Calculated properties

With harmonic transition-state theory on rev-vdW-DF2, we obtain for the reaction Ir(cod)(Cp)* → Ir(cyclo[CH2CH2CHCHCH2CHCHCH])(Cp)* + H* on Ir(100) (cod: 1,5-cyclooctadiene) (remark: this method missed its lab check on barriers; an adsorbate's ring lies on the surface, and has nearly left its metal) a base-10 logarithm of the per-site reverse rate constant in s⁻¹ at 300 °C and unit coverages of -21.8.
Calculations on Rh(hfac)(CO)2* dissociation to Rh(CO)2* + hfac* on the (111) facet of rhodium (hfac: hexafluoroacetylacetonate) with harmonic transition-state theory on optB88-vdW//rev-vdW-DF2 (remark: the same calculation in rev-vdW-DF2 missed its lab check on barriers; a ligand is bound by another atom than usual) yield a base-10 logarithm of the per-site reverse rate constant in s⁻¹ at 300 °C and unit coverages of 7.3.